Simulation summary

MgSiO3 (space group Cc) / r²SCAN / D_calc 2.46 g/cm3 / E_hull (compound itself excluded from the hull) 124 meV atom⁻¹ / crystal binding energy relative to isolated atoms 5.92 eV atom⁻¹; vs lab value: MgSiO3 (enstatite, orthorhombic, Pbca): density 3.21 g/cm³
AsMnRu (space group P4/nmm) / r²SCAN / D_calc 8.05 g/cm3 / E_hull (compound itself excluded from the hull) 34 meV atom⁻¹ / crystal binding energy relative to isolated atoms 4.48 eV atom⁻¹ / electronic density of states at the Fermi level N(EF) 0.44 per eV per atom
K₆S₉Ti₂ (space group P2) / r2SCAN+rVV10 / D_calc 2.29 g/cm3 / E_hull (compound itself excluded from the hull) 49 meV atom⁻¹ / crystal binding energy relative to isolated atoms 3.90 eV atom⁻¹
AgTaS2 (space group P63mc) / r2SCAN+rVV10 / D_calc 8.21 g/cm3 / crystal binding energy relative to isolated atoms 5.29 eV atom⁻¹ / electronic density of states at the Fermi level N(EF) 0.067 per eV per atom